Simulation summary

chalcopyrite copper gallium sulfide [I-42d, no. 122]; DFT (LDA); mean electron mass: 0.12 m_e; vs measured: electron mass 0.13 m_e (phase-shift-difference)
wolframite-type gallium tantalate, biaxially strained by +1% in the (010) plane; DFT (r2SCAN); mean electron mass: 0.93 m_e
Mg2GeSiP4 [I-4]; DFT (r2SCAN) (remark: doubtful); mean electron mass: 0.38 m_e
rhombohedral Sc3InO6 [R3, no. 146]; DFT-PBEsol; mean electron mass: 0.58 m_e
trigonal KNaPH [P3m1, no. 156], +1.5% uniaxial strain parallel to [11-20]; DFT (r2SCAN); mean electron mass: 0.31 m_e
triclinic Cu2InAlSSe3 [P1, no. 1]; DFT-PBEsol; mean electron mass: 0.07 m_e
brownmillerite dicalcium aluminate; hybrid DFT (HSE06); mean electron mass: 0.46 m_e
triclinic C24H20ClNO2Se2 [P-1, no. 2]; HSE06+D3(BJ) (remark: doubtful); mean electron mass: 6.21 m_e
chalcopyrite LiGaTe2 [I-42d]; rSCAN (remark: doubtful); mean electron mass: 0.54 m_e
orthorhombic ordered In0.5Al0.5N [Pca2_1, no. 29], in the unit cell of GaAlN2; DFT (LDA); mean electron mass: 0.26 m_e
ZrMo2S8 [P-3m1]; rev-vdW-DF2 (remark: doubtful); mean electron mass: 0.79 m_e
monoclinic LiAlSiGeO6 [P2, no. 3], biaxially strained by -0.5% in the (010) plane; hybrid DFT (HSE06); mean electron mass: 0.51 m_e
monoclinic Hg3PI3 [Pm, no. 6], in the unit cell of Hg3AsI3; mBJ; mean electron mass: 0.17 m_e
trigonal In3Y4BN8 [P3m1, no. 156]; hybrid DFT (HSE06); mean electron mass: 0.15 m_e
K2TaNbO6 [Cm]; DFT (r2SCAN); mean electron mass: 0.62 m_e
rhombohedral Rb2KAu3Bi2 [R-3m, no. 166]; DFT (r2SCAN); mean electron mass: 0.32 m_e